r2SCAN+rVV10 predicts that an Ag dopant on a Rh site (AgRh) in Rh2IrHf in No. 123 (sublattice concentration 1/16) has a density of electronic states g(E) within roughly 0.4 eV on either side of the Fermi level of 0.763 states/eV per atom.
DFT (r2SCAN) gives a Pt dopant on a Tl site (PtTl) in BiTlSSe in No. 160 (sublattice concentration 1/7) a ⟨d⟩ from the doped site to its 6 NNs of 2.803 angstrom and a per-atom volume change ΔV/V0 of -1.750 %.
DFT (r2SCAN) gives a neutral Ag monovacancy (VAg) (site 2 of 2) in SnAg2SrS3Se in No. 1 (supercell size: 32 atoms) a computed largest Eg near the Fermi energy of 0.721 eV and a computed HOMO-LUMO gap of 0.000 eV.
DFT (r2SCAN) predicts that a neutral Ba vacancy in BaMgS2O8 in R-3 (48-atom cell) has an average outward movement of the atoms coordinating the defect site of 0.061 angstrom and a displacement d_max of the most displaced host atom of 0.072 angstrom.
DFT (r2SCAN) gives monoclinic wolframite NbScO4(110) surface (3.7 Å thick) a surface energy of 1.18 J m⁻².
DFT (r2SCAN) gives ZrHf2N in No. 52 a density of electronic states g(E) within roughly 0.4 eV on either side of the Fermi level of 0.567 states/eV per atom.
DFT-PBEsol predicts that Al5Ni2Pt2Ru(110) surface in No. 99 (4.2 Å thick) has a computed band-gap energy of 0.00 eV.
DFT-PBEsol gives GaV3C(110) surface in No. 63 (11.3 Å thick) a vacuum work function of 3.75 eV.
hybrid DFT (HSE06) gives an As dopant on a Te site (AsTe) (site 1 of 5) in ZnCd2Mg2Te5 in No. 8 (sublattice concentration 1/15) a computed largest Eg near the Fermi energy of 1.874 eV and a computed HOMO-LUMO gap of 0.000 eV.
hybrid DFT (HSE06) gives a neutral S monovacancy (VS) (next to 4 Zn) in Zn5MgS3Se3 in No. 8 (supercell size: 36 atoms) an average outward movement of the atoms coordinating the defect site of -0.067 angstrom and a displacement d_max of the most displaced host atom of 0.661 angstrom.
vdW-DF3-opt1 gives SnGe3 in No. 63 (remark: doubtful: it includes the strain energy of another functional's geometry) a formation enthalpy of 0.03 eV atom⁻¹.
SevenNet-0 (machine-learned potential) predicts that a Cd dopant on a Mn site (CdMn) in L12 Ni3Mn in No. 221 (sublattice concentration 1/8) has a ΔE_sub of 0.91 eV.
HSE12s predicts that VPt3S2Se6 in Pm has a density of electronic states g(E) within roughly 0.4 eV on either side of the Fermi level of 0.224 states/eV per atom, a spin polarization near the Fermi level of 13.01 % and a maximum local spin moment of 1.879 μB.
r2SCAN+SOC predicts that RuSr2H6 in No. 225 has a computed band-gap energy of 2.49 eV.
LAK gives PdPtBa2(010) surface in No. 11 (6.9 Å thick) (remark: doubtful: it includes the strain energy of another functional's geometry) a surface energy of 0.49 J m⁻².
hybrid DFT (HSE06) gives ZrYP2(10-10) surface in No. 166 (5.5 Å thick) a computed band-gap energy of 0.00 eV.
hybrid DFT (HSE06) gives CuPt8 in No. 139 a compression modulus of 262 GPa.
mBEEF gives VMg5O6(010) surface in No. 12 (4.5 Å thick) a net magnetic moment μ of 0.18 μB/atom.
hybrid DFT (HSE06) predicts that the (11-20) surface of CoNiCu2 in P3m1 (5.0 Å film) has a density of electronic states g(E) within roughly 0.2 eV on either side of the Fermi level of 0.295 states/eV per atom, a spin polarization near the Fermi level of 12.03 % and a maximum local spin moment of 2.182 μB.
DFT-PBEsol gives In3NAsSb(010) surface in No. 8 (8.2 Å thick) an ionization potential of 4.93 eV.
hybrid DFT (HSE06) predicts that a slab model of the (100) surface of InIr2Ca2 (≈10-Å-thick layer, indices in the ordered crystal's lattice basis) has a density of electronic states g(E) within roughly 0.2 eV on either side of the Fermi level of 0.348 states/eV per atom.
DFT (r2SCAN) predicts that a Si dopant on a Ge site (SiGe) in HfGe in No. 225 (sublattice concentration 1/16) has a density of electronic states g(E) within roughly 0.4 eV on either side of the Fermi level of 0.222 states/eV per atom.
PET-OMAD-S (machine-learned potential) predicts that HfCa6Se5S3 in No. 42 has a compression modulus of 48 GPa.
PET-OMat-S (machine-learned potential) gives a N dopant on a C site (NC) in PtTi3C2 in No. 194 (sublattice concentration 1/16) a ΔE_sub of -1.92 eV.